DFT results

formula & case & functional & remark & result \\
\hline
near-interface V_O, SiO2 on the polar faces of Al0.25Ga0.75N & interface 2, Al0.25Ga0.75N (000-1) (N face)/amorphous SiO2, d = 2.7 Å into the SiO2, site bonded to 2 Si atoms & r2SCAN & one site in one model; one charge is only metastable; includes a wider rearrangement of the stack; not converged with the cell's size; the same calculation in HSE06 missed its lab check & (+2/+1) charge transition level above the VBM of Al0.25Ga0.75N 3.72 eV \\
O-substituted N dangling bond with two Si back-bonds near the Si3N4/polar Al0.25Ga0.75N interfaces & Si3N4/Al0.25Ga0.75N interface #2 (N-polar, (000-1)), 1.8 Å on the amorphous Si3N4 side & r2SCAN & one site in one model; a metastable level in HSE06; a nearby site is lower; a lower state of another sort isn't counted; the defect moves or rebonds away from this site; the same calculation in HSE06 missed its lab check & (-1/-2) charge transition level above the VBM of Al0.25Ga0.75N 1.74 eV \\
interstitial H near the interface of Al2O3 on Al0.25Ga0.75N(0001) & 5.1 Å into the amorphous Al2O3 from interface 1, the Ga face, (0001), of Al0.25Ga0.75N against Al2O3, bonded to 1 O at charge +1, bonded to 2 Al at charge -1 & TASK & one site in one model; its depth differs with its charge; the same calculation in HSE06 missed its lab check & (+1/-1) charge transition level above the VBM of Al0.25Ga0.75N 2.67 eV \\